DFT results

We ran DFT (LDA) on the (11-20) surface of TiSi3C4 (P3m1, trigonal) (6.3 Å thick layer) and found that its calculated bandgap is 1.1 eV.